Crystal, Space group, System, Theory, Remark, Result
Mg2PtSn, P63/mmc, -, AM05, -, DOS near EF (about ±0.2 eV) 0.205 states/eV per atom
InAl₅N₅P, Cm, "neutral interstitial lithium atom, 36-atom cell, μi = μi(pure element)", r2SCAN+D3(BJ), -, formation enthalpy 1.41 eV
CaHgO₂, P6₃/mmc, "(11-20)-oriented surface, 3.6 Å slab", r²SCAN, -, VBM depth below vacuum 5.70 eV
Mn₂Rh₃Sb, P-3m1, -, HSE06, doubtful: it includes the strain energy of another functional's geometry, enthalpy of formation -0.73 eV/atom
Mg₂Sc₂Co, I4/mmm, "(001)-oriented surface, 10.0 Å slab", PBEsol, -, DOS near EF (about ±0.2 eV) 0.732 states/eV per atom; spin polarization P close to the Fermi level 2.64 %; max. atomic spin moment ms 0.523 Bohr magnetons
CoNi, P-3m1, "neutral nickel-on-cobalt antisite, Ni-rich case, periodic cell with 36 atoms", PBEsol, -, formation enthalpy 0.02 eV
Pd2P, Fm-3m, "(111) surface, 13.0 Å film", PBEsol, -, vacuum work function 4.43 eV
VPd₂Au₂, I4/mmm, "(110)-oriented surface, 5.9 Å slab", r²SCAN, -, vacuum work function 4.88 eV
zirconium monosulfide (ZrS), P4/nmm, -, SCAN+rVV10, -, DOS near EF (about ±0.4 eV) 0.578 states/eV per atom
titanium diboride (TiB₂), P-3m1, "zirconium atom occupying a titanium lattice site, substitution level 1/18", LDA, doubtful: it includes the strain energy of another functional's geometry, substitution energy 0.76 eV
GeSiN₂O, Pmm2, "phosphorus atom occupying a nitrogen lattice site (next to 1 Ge and 2 Si), substitution level 1/16", HSE06, -, substitution energy 2.53 eV
Ru3Co4Ge2Si2, P3m1, "Mn substituting for Ru (7-fold site), 1 in 9", PBEsol, -, substitution energy -0.14 eV
Zr3NiCu2Al3, P-62m, "(10-10) surface, 16.9 Å film", r²SCAN, -, DOS near EF (about ±0.2 eV) 0.557 states/eV per atom
Bi₂SbTe, R-3m, "(10-10)-oriented surface, 6.6 Å slab", r²SCAN, -, DOS near EF (about ±0.2 eV) 0.540 states/eV per atom
Zr₄RuPd, P4/mmm, -, GAM, -, DOS near EF (about ±0.4 eV) 0.906 states/eV per atom
Mo5Cr4, I4/mmm, "neutral Cr vacancy, 27-atom cell, Cr-rich", HSE06, doubtful: it includes the strain energy of another functional's geometry, formation enthalpy 2.61 eV
La₂AgCu₄Ge₃, P-4m2, "zinc atom occupying a germanium lattice site (4-fold site), substitution level 1/12", PBEsol, -, DOS near EF (about ±0.4 eV) 0.430 states/eV per atom
Li₉BiSb₂, Immm, "(001)-oriented surface, 13.9 Å slab", PBEsol, -, VBM depth below vacuum 3.71 eV
Mg₃ScPt₁₂, P4/mmm, "neutral scandium-on-magnesium antisite (site 2 of 2), 32 atoms/cell", PBEsol, -, DOS near EF (about ±0.4 eV) 0.721 states/eV per atom
Pd3Te2, R32, "(0001) surface, 10.6 Å film", r²SCAN, -, surface energy γ 1.06 J/m2
MnFe₂F₈, I-42m, "(101)-oriented surface, 8.7 Å slab", PBEsol, not the ground state, vacuum work function 6.84 eV
Nb₄Ru₅Ir, P-1, "(100)-oriented surface, 8.9 Å slab", PET-OMAD-S (machine-learned potential), -, surface energy γ 2.48 J/m2
Sc₂BiSbTe₆, Pm, "two-dimensional crystal, 2-layer stack", TM, doubtful, VBM depth below vacuum 3.61 eV
LiLa₂FeO₆, R-3, -, PBEsol, not the ground state, computed largest gap near EF 0.602 eV; computed energy separation between the highest filled and lowest empty states 0.602 eV
rhombohedral BiAlO₃, R3c, "gallium atom occupying an aluminum lattice site, substitution level 1/8", evGW0@r2SCAN, -, computed largest gap near EF 4.059 eV; computed energy separation between the highest filled and lowest empty states 4.059 eV
Ga3BNP3, Cm, -, TPSS, doubtful: it includes the strain energy of another functional's geometry, enthalpy of formation -0.27 eV/atom
CdSnSeTe, R3m, "neutral Te vacancy, 28-atom cell, from the pure elements", MACE-MPA-0 (machine-learned potential), doubtful: it includes the strain energy of another functional's geometry, formation enthalpy 0.59 eV
V₂Mo₂Ge₃Si₅, Amm2, "manganese atom occupying a vanadium lattice site (next to 3 Ge and 7 Si), substitution level 1/6", MS-B86bl, -, DOS near EF (about ±0.4 eV) 0.325 states/eV per atom
RuIrCu2Al8, C222, "Ga substituting for Al (next to 11 Al, 2 Cu, 1 Ir and 1 Ru), 1 in 24", PBEsol, -, DOS near EF (about ±0.4 eV) 0.384 states/eV per atom
Nb₆RuIn, Pm-3, "gold atom occupying a ruthenium lattice site, substitution level 1/4", HSE06, -, substitution energy 0.85 eV
Ti₂Nb₂C₃, P-1, "neutral titanium-on-niobium antisite, 28 atoms/cell", r²SCAN, -, mean outward displacement of first-shell atoms from the defect site -0.023 Å; greatest distance moved by any host atom 0.033 Å
TiOsRuSi, F-43m, -, BEEF-vdW, "doubtful: the k-points may have missed a band edge, or a crossing of bands", computed energy separation between the highest filled and lowest empty states 0.072 eV